Simulation summary

K10PdPtAg2O4 (I4/mmm, no. 139) by SevenNet-0 (machine-learned potential) -> transverse speed of sound in a polycrystal 1.850 km/s, elastic Debye temperature 197.2 K
KAs2 (C2/m, no. 12) by DFT-PBEsol -> transverse speed of sound in a polycrystal 1.764 km/s, elastic Debye temperature 191.8 K
GaAl2BN4 (I-4, no. 82) by DFT-PBEsol -> transverse speed of sound in a polycrystal 5.836 km/s, elastic Debye temperature 913.9 K
RuPd2Pt6 (Immm, no. 71) by PET-OMat-S (machine-learned potential) -> transverse speed of sound in a polycrystal 1.878 km/s, elastic Debye temperature 253.8 K
HfZrN2 (P321, no. 150) by PET-OMat-S (machine-learned potential) -> transverse speed of sound in a polycrystal 3.450 km/s, elastic Debye temperature 486.7 K
BaLaSiGe (Cmc21, no. 36) by MACE-MPA-0 (machine-learned potential) -> transverse speed of sound in a polycrystal 2.125 km/s, elastic Debye temperature 227.0 K
YRu2BP (Cmcm, no. 63) by DFT-PBEsol -> transverse speed of sound in a polycrystal 3.187 km/s, elastic Debye temperature 434.4 K
Co4PdPt5Ni2 (P1, no. 1) by EAM (force field) -> transverse speed of sound in a polycrystal 2.026 km/s, elastic Debye temperature 289.7 K
CoNiCu6Al4 (C2/m, no. 12) by EAM (force field) -> transverse speed of sound in a polycrystal 2.012 km/s, elastic Debye temperature 284.2 K
LaPuBr6 (P-3) by PET-OMat-S (machine-learned potential) -> transverse speed of sound in a polycrystal 1.541 km/s, elastic Debye temperature 162.2 K
Rb2ScAlF4Cl4 (I4/mmm, no. 139) by DFT-r2SCAN -> transverse speed of sound in a polycrystal 3.141 km/s, elastic Debye temperature 376.1 K
Ti3NbAl12 (Im-3m, no. 229) by MACE-MPA-0 (machine-learned potential) -> transverse speed of sound in a polycrystal 4.058 km/s, elastic Debye temperature 538.7 K